First-principles data

EAM (force field) gives MoPd5 (Cmmm) a bulk modulus of 160 GPa. DFT-PBEsol predicts that Hf6ZnAg5 (Cmm2) has a bulk modulus of 130 GPa. DFT-PBEsol predicts that YScCTe (P-6m2) has a bulk modulus of 100 GPa. MACE-MPA-0 (machine-learned potential) predicts that AlLaPt (P4/nmm) has a bulk modulus of 83 GPa. DFT-HSE06 predicts that MgRhAgGa (F-43m) has a bulk modulus of 122 GPa. DFT-PBEsol gives HgZnS2 (P3m1) a bulk modulus of 66 GPa. optPBE-vdW gives MgScPtRh (F-43m) a bulk modulus of 131 GPa. rVV10 gives Al2Te2BrI (Cm) a bulk modulus of 17 GPa. DFT (LDA) predicts that NiAu3In8 (Pm-3m) has a bulk modulus of 88 GPa. DFT-PBEsol gives Cd3Zn3S5Se (P3m1) a bulk modulus of 66 GPa. DFT-PBEsol predicts that La4SnP (P4/mmm) has a bulk modulus of 54 GPa. SevenNet-0 (machine-learned potential) gives TaAlC2 (P4/mmm) a bulk modulus of 221 GPa. DFT-r2SCAN predicts that LaIrAl6 (P4/mmm) has a bulk modulus of 97 GPa. PET-OMAD-S+D3(BJ) (machine-learned potential) gives Mg3Ta2O8 (R-3m) a bulk modulus of 129 GPa. PET-OMAD-S (machine-learned potential) gives GaAlTe3 (R3c) a bulk modulus of 56 GPa. DFT-r2SCAN gives Ca2AgMg (Amm2) a bulk modulus of 29 GPa. DFT-HSE06 gives Ni4PtAl5 (P4/mmm) a bulk modulus of 176 GPa. MACE-MPA-0 (machine-learned potential) predicts that CoPdPt2Ni4Ge2Si2 (I4mm) has a bulk modulus of 173 GPa. DFT-PBEsol gives ScPd4ZnGa2 (P4/mmm) a bulk modulus of 155 GPa. PET-MAD-S 1.6 (machine-learned potential) gives La3ZnSn2 (P4/mmm) a bulk modulus of 47 GPa. DFT-PBEsol gives NbOsAs (F-43m) a bulk modulus of 212 GPa. DFT-PBEsol predicts that Zr2GaC (R-3m) has a bulk modulus of 136 GPa. PET-OMat-S (machine-learned potential) predicts that In2TlAl2Sb5 (Imm2) has a bulk modulus of 40 GPa. DFT (LDA) predicts that IBrCl2 (P-1) has a bulk modulus of 15 GPa. PET-OMAD-S (machine-learned potential) predicts that MoIr2Al (P4/mmm) has a bulk modulus of 269 GPa. rVV10 gives TaNb2Te6H3 (Cm) a bulk modulus of 44 GPa. DFT-r2SCAN predicts that MgSnPAs (I2_12_12_1) has a bulk modulus of 58 GPa. DFT-PBEsol gives Ta4Si3Ge (C2/m) a bulk modulus of 178 GPa. DFT-PBEsol predicts that VNbRh6 (P4/mmm) has a bulk modulus of 285 GPa. DFT-PBEsol gives InAl3Sb2P2 (P3m1) a bulk modulus of 62 GPa. MACE-MPA-0 (machine-learned potential) predicts that AuInSn2 (P4mm) has a bulk modulus of 53 GPa. PET-OMat-S (machine-learned potential) predicts that Sc2AgZn (Cmcm) has a bulk modulus of 75 GPa.